Simulation summary

compound; space group; method; RPA underbinding in the cohesive energy [eV atom⁻¹]
SiO2 (silica); No. 152; derived from diffusion Monte Carlo on cohesion (with LDA's fixed nodes) and from the RPA on formation and cohesion (on r²SCAN's orbitals); 0.31
CaSiF6 (calcium hexafluorosilicate); No. 148; derived from diffusion Monte Carlo on cohesion (with LDA's fixed nodes) and from the RPA on formation and cohesion (on r²SCAN's orbitals); 0.28
B24C3O2; Cm; derived from diffusion Monte Carlo on cohesion (with LDA's fixed nodes) and from the RPA on formation and cohesion (on r²SCAN's orbitals); 0.44
NiAs-type barium oxide; No. 194; derived from diffusion Monte Carlo on cohesion (with LDA's fixed nodes) and from the RPA on formation and cohesion (on r²SCAN's orbitals); 0.19